Simulation summary

[r2SCAN] MnRbSe₂ (No. 119): volume = 28.4 Å³ per atom
[LDA] Zn₈Ag₂Ir(001) surface (No. 71), 11.4 Å slab (remark: doubtful): density of states within about 0.2 eV of the Fermi level = 0.330 states/eV per atom
[r2SCAN] ZrHf₂CN₂ (No. 12), O_{N} center, on 1 of 10 sublattice sites: substitution energy = -1.42 eV
[HSE06] Zn₅Cu₂Rh (No. 12), neutral V_{Zn} center (next to 4 Rh and 8 Zn), vs. pure elements, 32 atoms/cell (remark: doubtful: it includes the strain energy of another functional's geometry): formation energy = 0.71 eV
[HSEsol] AlIrZrMg(110) surface (No. 216), 6.8 Å slab (remark: doubtful: it includes the strain energy of another functional's geometry): surface energy = 1.88 J/m²
[PBEsol] Ni₂Co₂GeSi₃(110) surface (No. 42), 6.6 Å slab: mean distance to the nearest neighbour = 2.303 Å, distance between the film's outermost nuclei = 4.678 Å, shortest distance between two atoms = 2.217 Å
[HSE06] In₅AgS₄Se₄ (No. 111), As_{Se} center, on 1 of 8 sublattice sites (remark: doubtful: a missing or small moment may come from starting with too little spin, or none): theoretical widest gap near the Fermi level = 0.454 eV, theoretical gap between filled and empty levels = 0.000 eV, net spin moment of the cell = 0.000 μB, largest spin moment on one atom = 0.000 μB
[r2SCAN+SOC] WRbCl₆(112̄0) surface (No. 166), 14.2 Å slab: work function = 5.38 eV
[r2SCAN] Hf3Zr6N (Cmc21), (110) surface, 8.3 Å film: mean distance to the nearest neighbour = 2.477 Å, distance between the film's outermost nuclei = 6.406 Å, shortest distance between two atoms = 2.151 Å
[MS0] Cd₃Mg₃S₄Te₂ (No. 8), neutral Mgᵢ center, simulation box of 36 atoms (remark: doubtful): net spin moment of the cell = 0.165 μB, largest spin moment on one atom = 0.026 μB
[PET-OMAD-S (machine-learned potential)] SnCdK₂S₄ (No. 82): volume = 28.3 Å³ per atom
[r2SCAN] CoFe₄Zr₅(110) surface (No. 123), 8.9 Å slab (remark: doubtful): work function = 4.13 eV
[HSE06] Sc₅SiSe₃S (No. 8): volume = 19.7 Å³ per atom
[optB88-vdW] Pt₃Rh₅(110) surface (No. 123), 9.6 Å slab (remark: doubtful: it includes the strain energy of another functional's geometry): surface energy = 2.46 J/m²
[LDA] Ba2PtNi (R3m), (11-20) surface, 8.6 Å film (remark: doubtful: it includes the strain energy of another functional's geometry): surface energy = 0.94 J/m²
[r2SCAN] Zr2TiCN2 (P3m1), Ta substituting for Zr (next to 3 C and 3 N), 1 in 8: lattice constant a = 3.195 Å, lattice constant c = 7.740 Å, mean distance from the doped site to its 6 nearest neighbours = 2.251 Å, change in volume per atom = -1.267 %
[r2SCAN+rVV10] CoZr₂Si(010) surface (No. 26), 5.3 Å slab: work function = 4.38 eV
[r2SCAN] α-tantalum hemicarbide, Rh_{Ta} center, on 1 of 18 sublattice sites: lattice constant a = 3.104 Å, lattice constant c = 4.917 Å, mean distance from the doped site to its 3 nearest neighbours = 2.231 Å, change in volume per atom = -0.871 %
[r2SCAN] La₆SiGe₂Se₃ (No. 12): lattice constant a = 19.20 Å, lattice constant b = 4.393 Å, lattice constant c = 8.818 Å
[PBEsol] cesium borohydride (CsBH₄), (001) film, roughly 14 angstroms thick, using the ordered phase's crystallographic axes, outermost hydrogen atoms replaced by bromine: density of states within about 0.2 eV of the Fermi level = 0.216 states/eV per atom
[HSE06+D3(BJ)] Pt₅SSe₅Te₄ (No. 156), Bi_{Se} center (site 2 of 5), on 1 of 15 sublattice sites: substitution energy = -0.05 eV
[r2SCAN+D3(BJ)+SOC] Zn₂Pd₅Mg(100) surface (No. 139), 4.1 Å slab: density of states within about 0.2 eV of the Fermi level = 0.183 states/eV per atom
[r2SCAN+rVV10+SOC] Zn₃HgCd₂S₆ (No. 6), neutral Hg_{Cd} center (site 2 of 2), vs. pure elements, 24 atoms/cell (remark: doubtful: it includes the strain energy of another functional's geometry): formation energy = 1.10 eV
[r2SCAN] HgIn2Se2Te2 (C2), Zn substituting for In (site 1 of 2), 1 in 10: lattice constant a = 8.568 Å, lattice constant b = 11.97 Å, lattice constant c = 6.130 Å, mean distance from the doped site to its 4 nearest neighbours = 2.563 Å, change in volume per atom = -1.794 %
[PBEsol] InAl5N4P2 (Cm), Ge substituting for Al (site 3 of 5), 1 in 15: lattice constant a = 12.77 Å, lattice constant b = 3.306 Å, lattice constant c = 8.405 Å, mean distance from the doped site to its 4 nearest neighbours = 2.388 Å, change in volume per atom = 1.380 %
[rVV10] Nb2Mo2O11 (R-3m), sheet, 2 layers (remark: doubtful): hole mass (harmonic mean over directions) = 1.559 m_e
[r2SCAN+rVV10] Y3Pt2Ni (P21/m), (100) surface, 10.9 Å film: density of states within about 0.2 eV of the Fermi level = 0.686 states/eV per atom
[rev-vdW-DF2] Cu2SiGeO6 (Pmm2): formation energy = -1.61 eV per atom
[r2SCAN+SOC] InPdPtCa(110) surface (No. 216), 9.4 Å slab: work function = 3.11 eV
[MS0] ZnBeMgTe₃(112̄0) surface (No. 156), 8.5 Å slab: theoretical smallest direct gap = 2.770 eV
[HSE06] Pb₂MgS₂Se (No. 156), neutral V_{S} center (next to 3 Mg and 3 Pb), vs. pure elements, 24 atoms/cell: formation energy = 2.74 eV
[LDA] BiSbSe3 (Pmn21), sheet, 2 layers: cleavage energy = 0.33 J/m²